Simulation summary

Calculations on the reactant complex for gas-phase oxidative addition of NH3 to CoCl2 to give CoH(NH2)Cl2 (quartet) with ωB97X-D3(BJ) yield a N–H separation for the bond that undergoes scission in the reaction of 1.02 Å, a MBO of the N–H bond that breaks in the reaction of 0.98, a d(Co–N) for the bond formed by the reaction of 2.09 Å, a Co-N MBO (bond formed on reaction) of 0.42, a d(Co–H) for the bond formed by the reaction of 2.62 Å and a Co-H MBO (bond formed on reaction) of 0.00. Calculations on gaseous NHI2 with PBE0-D3(BJ) yield a N-H bond length (central atom to ligand) of 1.019 Å, a N-I bond length (central atom to ligand) of 2.070 Å, an intrinsic atomic orbital charge on the central N of -0.75 e and a net Bader charge on the N center of -0.96 e. With ωB97X-D3(BJ), we obtain for the gas-phase reaction of RhCl(PF3) with NH3 giving the oxidative-addition product RhH(NH2)Cl(PF3) (remark: a species has a lower, rearranged form) a distance in the product between the formerly bonded N and H atoms of 2.32 Å, a product Mayer bond order for the broken nitrogen–hydrogen bond of 0.03, a r(Rh–N) for the bond formed in the product of 1.92 Å, a Mayer's bond order for the new rhodium-nitrogen bond in the reaction product of 1.09, a r(Rh–H) for the bond formed in the product of 1.50 Å and a Mayer's bond order for the new rhodium-hydrogen bond in the reaction product of 0.90. Calculations on the reactant complex for gas-phase oxidative addition of NH3 to RhCl(PF3)2 to give RhH(NH2)Cl(PF3)2 (singlet) with ωB97X-D3(BJ) yield a N–H separation for the bond that undergoes scission in the reaction of 1.02 Å, a MBO of the N–H bond that breaks in the reaction of 0.95, a d(Rh–N) for the bond formed by the reaction of 2.15 Å, a Rh-N MBO (bond formed on reaction) of 0.45, a d(Rh–H) for the bond formed by the reaction of 2.57 Å and a Rh-H MBO (bond formed on reaction) of 0.00. With ωB97X-D3(BJ), we obtain for the gas-phase oxidative addition Rh(MeCp) + NH3 → RhH(MeCp)(NH2) a distance in the product between the formerly bonded N and H atoms of 2.32 Å, a product Mayer bond order for the broken nitrogen–hydrogen bond of 0.06, a r(Rh–N) for the bond formed in the product of 1.88 Å, a Mayer's bond order for the new rhodium-nitrogen bond in the reaction product of 1.01, a r(Rh–H) for the bond formed in the product of 1.57 Å and a Mayer's bond order for the new rhodium-hydrogen bond in the reaction product of 0.89. Calculations on gaseous NH2Br with PBE0-D3(BJ) yield a N-H bond length (central atom to ligand) of 1.016 Å, a N-Br bond length (central atom to ligand) of 1.885 Å, an intrinsic atomic orbital charge on the central N of -0.73 e and a net Bader charge on the N center of -0.86 e. With ωB97X-D3(BJ), we obtain for the reactant complex of the gas-phase oxidative addition Ru(PhEt) + NH3 → RuH(PhEt)(NH2) (triplet; PhEt: ethylbenzene) a N–H separation for the bond that undergoes scission in the reaction of 1.01 Å, a MBO of the N–H bond that breaks in the reaction of 0.98, a d(Ru–N) for the bond formed by the reaction of 2.23 Å, a Ru-N MBO (bond formed on reaction) of 0.32, a d(Ru–H) for the bond formed by the reaction of 2.75 Å and a Ru-H MBO (bond formed on reaction) of 0.00. Calculations on the transition state of the gas-phase oxidative addition IrCp(CO) + NH3 → IrH(NH2)Cp(CO) (singlet path) with ωB97X-D3(BJ) yield a breaking N–H bond length of 1.40 Å, a N–H Mayer BO (bond being broken) of 0.29, a bond-forming Ir···N distance of 2.12 Å, a Mayer bond index for the forming Ir-N bond of 0.64, a bond-forming Ir···H distance of 1.63 Å and a Mayer bond index for the forming Ir-H bond of 0.65. With ωB97X-D3(BJ), we obtain for the reactant complex of the gas-phase oxidative addition CuCl + NH3 → CuH(NH2)Cl (singlet) a N–H separation for the bond that undergoes scission in the reaction of 1.02 Å, a MBO of the N–H bond that breaks in the reaction of 0.98, a d(Cu–N) for the bond formed by the reaction of 1.95 Å, a Cu-N MBO (bond formed on reaction) of 0.49, a d(Cu–H) for the bond formed by the reaction of 2.51 Å and a Cu-H MBO (bond formed on reaction) of 0.00. With ωB97X-D3(BJ), we obtain for gaseous NHBr2⁺ (doublet, cation of: dibromoamine) a N–H distance of 1.021 Å, a distance from central N to ligand Br of 1.776 Å, a Br–N–Br interatomic angle of 125 ° and an angle Br-N-H of 118 °. With PBE0-D3(BJ), we obtain for gaseous NH3 a N-H bond length of 1.01 Å. Calculations on the transition state of the gas-phase oxidative addition Ru(cymene) + NH3 → RuH(cymene)(NH2) (singlet path; cymene: p-cymene) with ωB97X-D3(BJ) yield a breaking N–H bond length of 1.33 Å, a N–H Mayer BO (bond being broken) of 0.48, a bond-forming Ru···N distance of 2.05 Å, a Mayer bond index for the forming Ru-N bond of 0.47, a bond-forming Ru···H distance of 1.67 Å and a Mayer bond index for the forming Ru-H bond of 0.54. Calculations on gaseous NHCHCHNH with PBE0-D3(BJ) yield a N-H bond length of 1.02 Å, a C-N bond length of 1.27 Å, a C-H bond length of 1.09 Å and a C-C distance of 1.47 Å. With ωB97X-D3(BJ), we obtain for the transition state of the gas-phase oxidative addition Ir(Me-amd)(CO)2 + NH3 → IrH(Me-amd)(NH2)(CO)2 (singlet path; Me-amd: N,N'-dimethylacetamidinate) a breaking N–H bond length of 1.45 Å, a N–H Mayer BO (bond being broken) of 0.32, a bond-forming Ir···N distance of 2.08 Å, a Mayer bond index for the forming Ir-N bond of 0.68, a bond-forming Ir···H distance of 1.64 Å and a Mayer bond index for the forming Ir-H bond of 0.65. With ωB97X-D3(BJ), we obtain for the gas-phase oxidative addition MoI4 + NH3 → MoH(NH2)I4 a distance in the product between the formerly bonded N and H atoms of 3.15 Å, a product Mayer bond order for the broken nitrogen–hydrogen bond of 0.00, a r(Mo–N) for the bond formed in the product of 1.87 Å, a Mayer's bond order for the new molybdenum-nitrogen bond in the reaction product of 1.45, a r(Mo–H) for the bond formed in the product of 1.67 Å and a Mayer's bond order for the new molybdenum-hydrogen bond in the reaction product of 0.68. With ωB97X-D3(BJ), we obtain for the gas-phase oxidative addition Ru(cod)(CO)2 + NH3 → RuH(NH2)(cod)(CO)2 (cod: 1,5-cyclooctadiene) a distance in the product between the formerly bonded N and H atoms of 2.50 Å, a product Mayer bond order for the broken nitrogen–hydrogen bond of 0.00, a r(Ru–N) for the bond formed in the product of 2.09 Å, a Mayer's bond order for the new ruthenium-nitrogen bond in the reaction product of 0.91, a r(Ru–H) for the bond formed in the product of 1.62 Å and a Mayer's bond order for the new ruthenium-hydrogen bond in the reaction product of 0.78. With ωB97X-D3(BJ), we obtain for the reactant complex of the gas-phase oxidative addition RhCp + NH3 → RhH(NH2)Cp (triplet) a N–H separation for the bond that undergoes scission in the reaction of 1.01 Å, a MBO of the N–H bond that breaks in the reaction of 0.98, a d(Rh–N) for the bond formed by the reaction of 2.20 Å, a Rh-N MBO (bond formed on reaction) of 0.34, a d(Rh–H) for the bond formed by the reaction of 2.70 Å and a Rh-H MBO (bond formed on reaction) of 0.00. Calculations on gaseous HiPr-amd (HiPr-amd: N,N'-diisopropylacetamidine) with PBE0-D3(BJ) yield a N-H bond length of 1.00 Å. With ωB97X-D3(BJ), we obtain for the transition state of the gas-phase oxidative addition W(CO)5 + NH3 → WH(NH2)(CO)5 (singlet path) a breaking N–H bond length of 1.71 Å, a N–H Mayer BO (bond being broken) of 0.22, a bond-forming W···N distance of 2.23 Å, a Mayer bond index for the forming W-N bond of 0.65, a bond-forming W···H distance of 1.73 Å and a Mayer bond index for the forming W-H bond of 0.58. With ωB97X-D3(BJ), we obtain for gaseous NH2⁺ (triplet, cation of: amino radical) a distance from central N to ligand H of 1.037 Å and a H–N–H interatomic angle of 153 °. With ωB97X-D3(BJ), we obtain for the gas-phase reaction of Ru(C6H6) with NH3 giving the oxidative-addition product RuH(C6H6)(NH2) a distance in the product between the formerly bonded N and H atoms of 2.36 Å, a product Mayer bond order for the broken nitrogen–hydrogen bond of 0.07, a r(Ru–N) for the bond formed in the product of 1.89 Å, a Mayer's bond order for the new ruthenium-nitrogen bond in the reaction product of 1.05, a r(Ru–H) for the bond formed in the product of 1.61 Å and a Mayer's bond order for the new ruthenium-hydrogen bond in the reaction product of 0.89. With ωB97X-D3(BJ), we obtain for the transition state of the gas-phase oxidative addition CoCp(CO) + NH3 → CoH(NH2)Cp(CO) (triplet path) a breaking N–H bond length of 1.76 Å, a N–H Mayer BO (bond being broken) of 0.24, a bond-forming Co···N distance of 1.86 Å, a Mayer bond index for the forming Co-N bond of 0.90, a bond-forming Co···H distance of 1.47 Å and a Mayer bond index for the forming Co-H bond of 0.67. With ωB97X-D3(BJ), we obtain for the gas-phase oxidative addition Ru(CH3)Cp(CO) + NH3 → RuH(CH3)(NH2)Cp(CO) (remark: a species has a lower, rearranged form) a distance in the product between the formerly bonded N and H atoms of 3.34 Å, a product Mayer bond order for the broken nitrogen–hydrogen bond of 0.00, a r(Ru–N) for the bond formed in the product of 2.07 Å, a Mayer's bond order for the new ruthenium-nitrogen bond in the reaction product of 0.88, a r(Ru–H) for the bond formed in the product of 1.56 Å and a Mayer's bond order for the new ruthenium-hydrogen bond in the reaction product of 0.77. With ωB97X-D3(BJ), we obtain for the gas-phase transition state leading from IrCl3 and NH3 to the oxidative-addition product IrH(NH2)Cl3 (singlet path) (remark: spin-contaminated) a breaking N–H bond length of 1.53 Å, a N–H Mayer BO (bond being broken) of 0.30, a bond-forming Ir···N distance of 1.96 Å, a Mayer bond index for the forming Ir-N bond of 0.88, a bond-forming Ir···H distance of 1.61 Å and a Mayer bond index for the forming Ir-H bond of 0.68.